DFT results

Crystal  Space group  Case  Method  Result
monoclinic H1 N3 Ni1 O9  Cc, monoclinic  -  r²SCAN+U+rVV10  K<sub>0</sub> 22 GPa
orthorhombic Cs2 Cu1 Mn1 S2 Se2  Fdd2, orthorhombic  -  r²SCAN  K<sub>0</sub> 18 GPa
monoclinic Ag8 Cu1 F48 V7  C2/m, monoclinic  -  HSE  calculated E<sub>gap</sub> 0.00 eV
triclinic Au4 Pd3 Pt5  P-1, triclinic  -  GGA-PBEsol  density 18.56 g/cc; decomposition energy (negative if stable) 28 meV/atom; density of states at the Fermi level 1.16 per eV per atom
rhombohedral Gd3 O6 Y1  R-3, rhombohedral  -  a search for hops corrected in HSE06 (with a learned potential, which alone relaxed some or all structures)  HSE06-calculated migration energy E<sub>m</sub> of H_i along the easiest route 0.64 eV
rhombohedral calcium hafnate  R-3, rhombohedral  -  DFT-LDA  elastic shear modulus 66 GPa; elastic modulus (E) 173 GPa
Li25Zr12CN23  Cm  -  r²SCAN  density 4.35 g/cc; decomposition energy (negative if stable) 27 meV/atom; cohesive energy 4.93 eV per atom
rhombohedral C4 Hf2 Lu1 Ta1  R-3m, rhombohedral  -  r²SCAN  density 12.64 g/cc; decomposition energy (negative if stable) 54 meV/atom; cohesive energy 7.80 eV per atom; density of states at the Fermi level 0.14 per eV per atom
tetragonal Cs2 Cu1 P2 Sc1  P-4m2, tetragonal  -  r²SCAN+rVV10  V/N 27.0 A^3/atom
hexagonal K1 N2 O2 Zr3 (0001) surface  P6<sub>3</sub>/mmc, hexagonal  -  r²SCAN  specific surface energy 0.30 J/m2
CsSc4Ir12Zn2Sn2  I4/mmm  -  r²SCAN  K<sub>0</sub> 90 GPa
K15BaO(CN2)7(OH)  Cm  -  derived from HSE06, and from the study of self-trapping (r²SCAN+rVV10, with the carrier's self-interaction removed), with any spin-orbit correction  calculated bandgap with any SOC correction, minus the depth of the hole polaron level 3.07 eV
cubic As6 Ge2 Pt9 (111) surface  Fm-3m, cubic  -  r²SCAN+rVV10  specific surface energy 1.03 J/m2
trigonal As1 H6 Si3  P-3, trigonal  -  r²SCAN  magnetic moment 0.00 Bohr magnetons per atom
triclinic Cd2 Ga1 Ge2 In1 N6  P1, triclinic  carriers: electrons  HSE  HSE06 minimum same-k energy spacing from the lowest conduction band to the next near the conduction band minimum (up to 5 eV) 2.63 eV
KBiO(SO4)  I-4  (211) surface  r²SCAN  specific surface energy 0.15 J/m2